{"compound": "initially bare amorphous HfO2, after adsorbing 10.0 HCl per nm²", "system": "1.20 nm² cell", "method": "r2SCAN+rVV10", "remark": "a rebuilt layer, which a real surface needn't reach; from a provisional projection; one patch of a glass that a learned potential made", "mean ICOHP per Cl-Hf bond, added Cl with 1 Hf neighbors [eV]": -4.96, "mean Cl-Hf bond order (ICOBI) for added Cl bonded to 1 Hf": 0.83}